Computed values

| crystal | symmetry | system | theory | remark | result |
|---|---|---|---|---|---|
| V₂PdAgS₄(11-20) surface | P-3m1, no. 164 | film thickness 4.7 Å | DFT-r2SCAN | - | work function φ 4.89 eV |
| Hf₄IrAu(110) surface | P4/mmm, no. 123 | film thickness 9.1 Å | DFT-HSE06 | doubtful: it includes the strain energy of another functional's geometry | surface energy σ 1.92 J/m2 |